Computed values

compound, case, theory, result
m-HfO2, "nitrogen substituting for oxygen next to tin substituting for hafnium, charge -1, on the O site with 4 Hf at 2.14 to 2.25 Å, atom: Hf with 6 O at 2.06 to 2.26 Å and 1 N at 2.19 Å, 2.2 Å from the defect", r²SCAN, Bader charge of Hf (ground state) 2.61 e; change in the Bader charge of Hf (from the perfect crystal) -0.04 e
TS of the ligand exchange WOCl4(g) + SiH2Cl2(g) → WH(O)Cl3(g) + SiHCl3(g), singlet pathway, ωB97X-D3(BJ), magnitude of the imaginary frequency 57 cm-1; W-Si distance (additional bond between the two reactants) 3.09 Å; W-Si Mayer bond order (additional bond between the two reactants) 0.17; total Hirshfeld charge on the first reactant's atoms 0.07 e